Simulation summary

- ω-Ti: DFT (r2SCAN) first-neighbor distance r(Ti–Ti) 2.66 Å
- Mg4ZrN4 (P-1), Co(Zr) defect: r2SCAN with HSE06 band edges free-to-bound emission linewidth at 300 K (hole capture in charge state -1) 0.47 eV